DFT results

According to r2SCAN, La2TiMn3B4 in C222 (remark: doubtful) has a magnetic moment of 0.4 μB per atom.

At the PBEsol level, CsReF6(11-20) surface in R-3 (film 12.1 angstroms in thickness) shows a magnetic moment of 0.2 μB per atom.

According to r2SCAN, Fe2IrAl3(110) surface in P4/mmm (film 8.2 angstroms in thickness) has a magnetic moment of 0.9 μB per atom.

According to r2SCAN, Co4Ni in Immm has a magnetic moment of 1.6 μB per atom.

At the PBEsol level, Ru2CoCu(11-20) surface in P-6m2 (film 6.5 angstroms in thickness) shows a magnetic moment of 0.4 μB per atom.

According to LDA, Mn2Ag2AlS6 in C2/m has a magnetic moment of 0.5 μB per atom.

At the PBEsol level, MgMnCu2S4 in I-42m shows a magnetic moment of 0.4 μB per atom.

According to r2SCAN+D3(BJ)-ATM, the (001) surface of Cd2CuP2O8 in P-1 (13.0 Å film) has a magnetic moment of 0.1 μB per atom.

At the HSE06 level, La2Mn2O3Se2 in I4/mmm (remark: not the ground state) shows a magnetic moment of 1.1 μB per atom.

At the PBEsol level, the (11-20) surface of WCr3Al2C2 in P3m1 (5.7 Å film) shows a magnetic moment of 0.4 μB per atom.

At the MVS level, BaCuCrAs2 in I-4m2 shows a magnetic moment of 0.6 μB per atom.

When FePd3 (Cu3Au type, Pm-3m) is measured, the saturation moment per atom is 1.09 μB (0 K, ordered state). According to LDA, FePd3 in R-3m has a magnetic moment of 1.0 μB per atom.

At the SCAN level, ScNi5 in P6/mmm shows a magnetic moment of 0.3 μB per atom.

At the r2SCAN level, a (101) slab of Mn2Co4Ga2C (ca. 8 Å thick, in the ordered crystal's own setting, outermost Co sites occupied by Ni) shows a magnetic moment of 1.0 μB per atom.

At the r2SCAN+rVV10 level, MnGa2O4(110) surface in C2/m (film 8.6 angstroms in thickness) (remark: not the ground state) shows a magnetic moment of 0.7 μB per atom.

At the r2SCAN level, a (001) slab of CmAs (thickness ≈ 12 Å) shows a magnetic moment of 3.5 μB per atom.